Computed values

α-cristobalite SiO2(101) surface with 4.9 single silanol groups per nm², Cl atom (in Cl3H2HfO3Sn; bonded to Hf; accepting an H bond from O; one of 3 alike) of the adsorbed product of the step Sn-O-H* + HfCl4 → Sn-O-HfCl3* + HCl (earlier: SnCl4 binds at O-H and loses Cl as HCl, then H2O replaces the grafted group's Cl with OH, releasing HCl (three times)), coverage = 0.61/nm2 | r2SCAN on r2SCAN+rVV10 geometries (remark: the product may have lower forms) | ground-state partial charge on Cl from Bader analysis -0.66 e | Bader charge on core-ionised Cl, counting the hole's positive charge 0.08 e | ΔN_Bader of the adsorbate (core-hole state minus ground state, overestimates charge transfer) 0.08 | range of initial-state Cl 2p3/2 core-level shifts among like atoms (max − min) 0.24 eV